First-principles data

We ran evGW0 from r2SCAN on SnGe₂O₆ (P3̄1m) and found that its minimum vertical QP gap in eigenvalue-only self-consistent GW with fixed W (evGW0) is 4.30 eV.
When B1 calcium telluride is calculated with evGW0 from r2SCAN, the minimum vertical QP gap in eigenvalue-only self-consistent GW with fixed W (evGW0) is 4.67 eV.
When YInSe₃ (R3m) is calculated with evGW0 from r2SCAN, the minimum vertical QP gap in eigenvalue-only self-consistent GW with fixed W (evGW0) is 1.97 eV.
We ran evGW0 from r2SCAN on LiBe2AlS4 (Pna21) and found that its minimum vertical QP gap in eigenvalue-only self-consistent GW with fixed W (evGW0) is 5.91 eV.
We ran evGW0 from r2SCAN on chalcopyrite BeCN₂ (I4̄2d) and found that its minimum vertical QP gap in eigenvalue-only self-consistent GW with fixed W (evGW0) is 6.01 eV.
When ScAsSe₂S (Pnma) is calculated with evGW0 from r2SCAN, the minimum vertical QP gap in eigenvalue-only self-consistent GW with fixed W (evGW0) is 1.68 eV.
We ran evGW0 from r2SCAN on chalcopyrite zinc germanium nitride and found that its minimum vertical QP gap in eigenvalue-only self-consistent GW with fixed W (evGW0) is 3.36 eV. Measurements on ZnGeN2 (Pna21) find a band gap of 3.4 eV (photoluminescence).